Simulation summary

[harmonic transition-state theory on optB88-vdW//rev-vdW-DF2] dissociation step Al(C5H7O2)* → Al* + C5H7O2* (C5H7O2 = acetylacetonate) on Ru(10-15), acac: acetylacetonate (remark: the same calculation in rev-vdW-DF2 missed its lab check on barriers; the barrier may be too low, as DFT didn't follow the whole path): log10 kf(200 °C) in s⁻¹ = 0.8, log10 kf(300 °C) in s⁻¹ = 3.0, log10 kf(400 °C) in s⁻¹ = 4.4, log10 of the reverse rate constant in s⁻¹ at 300 °C, per site at unit coverages = 6.3
[rev-vdW-DF2] the reaction MoOF4* + Si* → MoOF3* + SiF* on Mo(110) (remark: the saddle is mainly another motion than the bond's breaking): length of the breaking Mo-F bond in the transition state = 1.90 Å, d(F–Si) at the transition state for the incipient bond = 2.72 Å, magnitude of the TS imaginary frequency with the slab atoms held fixed = 71 cm^-1, net Bader charge of the adsorbate at the transition state = -2.07 e, ΔE_ZPE‡ for the forward reaction = -0.01 eV
[PBEsol] O-deficient, Ca-doped monoclinic HfO2 (P21/c), 3.12% of cation sites holding Ca and 1.56% of O sites empty for charge neutrality, stress-free, Hf31CaO63 SQS supercell, one configuration (remark: not checked against measurements): min(apc, bpc, cpc) = 5.109 Å, intermediate-length cell edge in the pseudocubic setting = 5.180 Å, maximum pseudocubic lattice parameter = 5.283 Å
[r²SCAN] amorphous InGaZnO4 (cooled at 270 K/ps), In atom (neighbours O at 2.12, 2.18, 2.22, 2.36 and 2.41 Å; H at 2.16 Å; nearest metal Ga at 2.93 Å; 2.11 Å from the defect) at an O vacancy holding one H (charge 0; as H on metal; the missing O was bonded to 1 In, 1 Ga and 2 Zn; nearest metals Zn at 1.7 Å, In at 2.1 Å, Ga at 2.3 Å, Zn at 2.4 Å and In at 3.4 Å) (remark: not checked against measurements; a learned potential made the glass; it may ionize in a larger cell; this method's Ga and In couplings were 30 to 70% too small in two measured radicals; the isotropic part lacks core polarization; this form is never the stable one in HSE06): isotropic hyperfine constant A_iso of ¹¹⁵In = 1811 MHz, smallest-magnitude principal value of the ¹¹⁵In hyperfine tensor = 1759 MHz, intermediate-magnitude principal value of the ¹¹⁵In hyperfine tensor = 1761 MHz, largest-magnitude principal value of the ¹¹⁵In hyperfine tensor = 1914 MHz
[HSE06 on r²SCAN geometries] non-crystalline In-Ga oxide of metal composition In:Ga = 2:1, O atom (bonded to 3 In and 1 Ga; 3.16 Å from the defect) at an O vacancy (charge 0; the missing O was bonded to 2 In and 1 Ga; nearest metals In at 1.5 Å, In at 1.8 Å, Ga at 1.9 Å, Ga at 3.5 Å and In at 3.6 Å) (remark: such values missed their lab check; a learned potential made the glass): ¹⁷O quadrupole coupling constant (C_Q) = 1.30 MHz
[LAK on r²SCAN geometries] amorphous mixed oxide of indium, gallium and zinc in the atomic proportions 3:2:1, Ga atom (bonded to 4 O; 3.85 Å from the defect) at interstitial H (charge +1; as a hydroxyl; nearest metals In at 2.6 Å, Ga at 2.6 Å, In at 2.8 Å, In at 3.1 Å and In at 3.1 Å) (remark: such values missed their lab check; a learned potential made the glass; includes a lasting rearrangement of the glass): C_Q(⁷¹Ga) = 32.1 MHz
[scalar-relativistic r²SCAN] isolated neutral Ga–Ba atom pair, for the lowest state found, signed by the polarity of the barium end: dipole moment function μ(R) at R = 0.7 Å = 1.96 D, dipole moment function μ(R) at R = 0.8 Å = 1.73 D, dipole moment function μ(R) at R = 0.9 Å = 2.84 D, dipole moment function μ(R) at R = 1 Å = 3.92 D, dipole moment function μ(R) at R = 1.1 Å = 4.83 D, dipole moment function μ(R) at R = 1.2 Å = 5.47 D
[scalar-relativistic CCSD(T)] isolated neutral Ga–Tc atom pair, zero of energy at infinitely separated atoms, lowest electronic state obtained (remark: not checked against measurements): pair interaction energy at an interatomic distance of 2.2 Å = -1.067 eV
[ωB97X-D3(BJ)] gaseous RuBr4⁻, quartet, anion of: ruthenium tetrabromide (remark: a ground state's spin is unsure): zero-point vibrational energy = 0.086 eV, lowest harmonic vibrational wavenumber = 23 cm^-1, highest vibrational frequency in the harmonic approximation = 282 cm^-1
[binary-encounter-Bethe (BEB) theory on Hartree-Fock orbitals with an ωB97M-V threshold] gaseous CH3OO, name: methylperoxyl radical: peak total electron-impact ionisation cross-section = 5.37 Å²
[ωB97M-V//ωB97X-D3(BJ)] ion-pair production in the gas phase (e + COS → CS⁺ + O⁻ + e) (remark: not checked against measurements): thermodynamic threshold (T = 0 K) = 16.97 eV
[transition-state theory on optB88-vdW//r²SCAN+rVV10] amorphous Al2O3 surface bearing 7.2 OH groups per nm², reaction [C5H9O2]* + MoCl5 → Cl* + [C5H9O2]MoCl4 at a full inhibitor layer of pivalic acid (bound by tBuCOOH + OH* → C5H9O2* + H2O; 3.6 per nm²), less one molecule per cell,, 1.11 nm² slab cell, gas phase at 10 Pa (remark: not checked against measurements; from a constrained structure, not a true saddle; one patch of a glass that a learned potential made; the slab has a lower form; with estimated vibrations): decadic logarithm of the rate coefficient in s⁻¹ for reaction out of the adsorbed state at 400 °C = 2.2
[r²SCAN-D4//ωB97X-D3(BJ)] non-resonant production of the fragment ion pair Zn⁺ + NiPr2⁻ by electron impact on gaseous Zn(NiPr2) (remark: not checked against measurements): thermodynamic threshold (T = 0 K) = 9.33 eV
[HSE06 at r²SCAN's lattice] monoclinic HfO2 in P21/c, C on O's site next to interstitial H, charge +3, at a 3-fold site of O, C1 symmetry, local vibrational mode: the highest of 5, mainly a stretch of C-H: ω_harm = 3221 cm^-1
[optB88-vdW//r²SCAN+rVV10] amorphous TiO2 with 4.1 OH per nm², reaction O-H* + Ru(cymene)(chd) → O-Ru(cymene)(chd·H)* (Ru(cymene)(chd) = (1,3-cyclohexadiene)(p-cymene)ruthenium), 1.46 nm² cell (remark: not checked against measurements; one patch of a glass that a learned potential made): reaction energy from the separated reactants to the adsorbed products = -2.06 eV
[r²SCAN+rVV10] Al/F co-substituted tetragonal HfO2 of space group P42/nmc, with Al on 6.25% of cation sites and F on 3.12% of anion sites, stress-free, Hf30Al2O62F2 SQS supercell, one configuration (remark: not checked against measurements): min(apc, bpc, cpc) = 5.033 Å, intermediate-length cell edge in the pseudocubic setting = 5.042 Å, maximum pseudocubic lattice parameter = 5.185 Å
[r²SCAN+rVV10] low-k organosilicate glass (SiCOH) with a 1:1 CH3:Si ratio (Si22C22O33H66 supercell), reaction Si-CH3 + H2O → Si-OH + CH4 of one molecule with one Si-CH3 bond, pre-reactive complex, single site picked for low TS energy, d(Si–C) = 1.85 Å, attacked Si coordination 2 O + 2 C, leaving C coordination 3 H + 1 Si, angles to the bond at C = 111°, 111°, 113° (remark: the glass is a bond-switching model): QTAIM charge of the attacked Si center = 3.04 e, Bader charge on the leaving C atom = -0.73 e, Bader charge on the O atom of the molecule = -1.27 e, AIM charge on the hydrogen atom being transferred = 0.61 e
[ωB97X-V] gas-phase ligand exchange Ru(C2H5)Cp(CO)2 + AlH3 → RuH(C2H5)(CO)2 + AlH2Cp: Ru–H internuclear separation for the new bond in the first-listed product = 1.54 Å, first-product Mayer bond order for the newly created Ru–H bond = 0.92, Ru Hirshfeld charge (first product) = 0.28 e
[transition-state theory on rev-vdW-DF2//r²SCAN+rVV10 (no better than guessing on published processes)] clean Mo(110) versus β-Si3N4(0001) with surface densities of 6.0 nm⁻² OH and 6.0 nm⁻² NH, initial uptake of MoCl5 after the inhibitor 3-hexyne (100 Pa; a full layer wherever it stays), under 10 Pa of precursor (remark: this method missed its lab check on sticking probabilities; first steps on ideal surfaces, not a film's selectivity; the limits are for a further step that takes 1 s or no time; the slab has a lower form; this approach missed its lab check on selectivity; uptake on Mo(110) is rough; uptake on hydroxylated Si3N4 may be too high): lower bound of log10 of the Mo(110)-to-hydroxylated-Si3N4 uptake-rate ratio at 250 °C = 3.5, lower bound of log10 of the Mo(110)-to-hydroxylated-Si3N4 uptake-rate ratio at 400 °C = -0.3, lower bound of log10 of the Mo(110)-to-hydroxylated-Si3N4 uptake-rate ratio at 550 °C = -2.8, upper bound of log10 of the Mo(110)-to-hydroxylated-Si3N4 uptake-rate ratio at 250 °C = 6.3, upper bound of log10 of the Mo(110)-to-hydroxylated-Si3N4 uptake-rate ratio at 400 °C = 5.2, upper bound of log10 of the Mo(110)-to-hydroxylated-Si3N4 uptake-rate ratio at 550 °C = 4.3
[LAK] HfOs2 Laves phase, geometry optimized at the r²SCAN level: average carrier speed at the Fermi level = 2.89 ×10⁵ m/s
[transition-state theory on r²SCAN+rVV10] clean (110) surface of tungsten, (dimethylamino)dimethyl(octyl)silane adsorbed, 1.48 nm² slab cell, gas phase at 10 Pa (remark: crowded by its periodic images): log₁₀ of the equilibrium fractional surface coverage of the undissociated molecule at 250 °C, reactions excluded = 0.0
[r²SCAN+rVV10] HfO2:(Ta,N) in the polar Pca2₁ phase, 6.25% cation-site Ta and 3.12% anion-site N, zero stress, single Hf30Ta2O62N2 SQS, single domain, axis 1 ∥ long axis, axis 3 ∥ P (fluorite reference) (remark: not checked against measurements): stiffness tensor element c11 = 407 GPa, stiffness tensor element c22 = 422 GPa, stiffness tensor element c33 = 417 GPa, stiffness tensor element c23 = 137 GPa, stiffness tensor element c13 = 118 GPa, stiffness tensor element c12 = 154 GPa
[PBEsol + transition-state theory with r²SCAN vibrations] Ni vacancy on Si-terminated fluorite NiSi2(311), non-reconstructed surface, lowest-γ termination (remark: the same calculation in r2SCAN missed its lab check on pure metals' adatoms; its lowest form is Si vacancy plus Si on Ni's site; a lower path may exist; a lower form of the defect may exist; may depend on the cell's size; this ideal face wouldn't be stable in equilibrium): log10 D_defect (cm²/s) at 300 °C, ∥ [0-11] = -16.8
[r²SCAN+rVV10] clean (110) surface of RuAl, Cl atom (bonded to 2 Ru and Al of the surface) of reacted SiMe3Cl (split into C2H6Si (on Ru), CH3 (on Ru) and Cl (on Al and Ru)), surface concentration Γ = 1.00 nm⁻² (remark: other products may be lower): length of the shortest bond from chlorine to surface ruthenium = 2.46 Å, max. Cl-Ru bond length (adsorbate-substrate) = 2.49 Å, Cl–Al bond length to the surface = 2.47 Å, perpendicular height above the outermost heavy atom of the adsorbate-free substrate = 2.0 Å